Simulation summary

r2SCAN run on tantalum solute at the Σ3[1-10](111) symmetrical tilt grain boundary in body-centered cubic tungsten, substituting on the most open W site, one solute atom per 0.70 nm² (remark: this method missed its lab check) finished: ΔE_seg (bulk W substitutional reference, negative = exothermic segregation) = -0.22 eV